Q: What does DFT (LDA) give for CaPbSeO6 (P312)?
A: The cell volume per atom is 13 Å3/atom.

Task: estimate the PET-OMAD-S (machine-learned potential) result for trigonal Au2TlNaTe2 (P-3m1, trigonal).
Answer: bulk modulus B 37 GPa

Q: What does vdW-DF2 give for TaSbO5 (P4/nmm)?
A: The average electron effective mass is 0.43 m_e.

Q: What does DFT-r2SCAN give for tetragonal ZnMnGe (P4/nmm, tetragonal) (remark: not the ground state; without LO-TO splitting)?
A: The top zone-centre optical mode is 253 1/cm.

Q: What does DFT-r2SCAN give for orthorhombic ordered Hf0.2Zr0.8 (Immm, orthorhombic) (remark: doubtful: the cells may differ in a second way, such as a distortion that only some of them made, so their differences needn't come from the stated change)?
A: The electronic DOS in a window of about ±0.2 eV centered on the Fermi energy is 0.821 states/eV per atom.

Q: What does PET-OMat-S (machine-learned potential) give for monoclinic Al2ZnMg3Ba4 (Cm, monoclinic)?
A: The transverse acoustic velocity v_T in polycrystalline form is 1.693 km s⁻¹ and the Debye temperature from elastic constants is 172.8 K.

Task: estimate the DFT-r2SCAN result for tetragonal Ga2CaBa5O2 (I4/mmm, tetragonal) (remark: doubtful: the cell and its end members may not have kept one structure).
Answer: mixing energy relative to Ca3GaO and Ba3GaO in the Pm-3m structure 22.67 meV atom⁻¹

Task: estimate the PET-OMAD-S (machine-learned potential) result for In3AlAs4 (P3m1) (-0.75% biaxial strain in the (0001) plane).
Answer: cell volume per atom 27 Å3/atom

Task: estimate the mBEEF result for tetragonal BaCs2Cl2Br2 (I4/mmm, tetragonal).
Answer: cell volume per atom 47 Å3/atom

Q: What does DFT-HSE06 give for orthorhombic SnLa3O (Imm2, orthorhombic)?
A: The computed VBM–CBM gap is 0.0 eV.

Task: estimate the DFT-r2SCAN result for rhombohedral Al2Se3 (R-3, rhombohedral).
Answer: lowest zone-center optical phonon frequency (negative if imaginary) 108.7 1/cm, isotropic average of the lattice thermal conductivity tensor at 300 K 3.632 W/m·K, κ_L perpendicular to c at 300 K 3.942 W/m·K, κ_L,c(300 K) 3.013 W/m·K and directionally averaged lattice thermal conductivity at 300 K without isotope scattering 3.662 W/m·K

Task: estimate the DFT-r2SCAN result for tetragonal SnIn2CuSr (I4mm, tetragonal) (on the lattice of SrAgIn2Sn).
Answer: basal-plane resistivity due to electron-phonon scattering at 300 K 10.97 uOhm cm, phonon-limited resistivity along the c axis at 300 K 49.28 uOhm cm, λ_ep 0.221 and conduction-electron mean free path at 300 K 20.43 nm

Task: estimate the AM05 result for rhombohedral B7N2P4As (R3m, rhombohedral) (remark: doubtful).
Answer: average electron effective mass 0.34 m_e

Q: What does rev-vdW-DF2 give for rhombohedral CdLiAs (R-3m, rhombohedral)?
A: The lowest zone-center optical phonon frequency (negative if imaginary) is 32.05 1/cm.

Task: estimate the PET-OMAD-S (machine-learned potential) result for orthorhombic SnAl5 (Cmmm, orthorhombic).
Answer: Hill shear modulus 15.65 GPa, VRH Young's modulus 43.62 GPa, Hill-averaged Poisson ratio 0.394, longitudinal wave speed c_L in a polycrystal 4.773 km s⁻¹, transverse acoustic velocity v_T in polycrystalline form 1.999 km s⁻¹ and Debye temperature from elastic constants 257.2 K

Q: What does r²SCAN+D3(BJ) give for orthorhombic CuSe (Pmmn, orthorhombic) (on the lattice of CuTe)?
A: The computed VBM–CBM gap is 0.0 eV.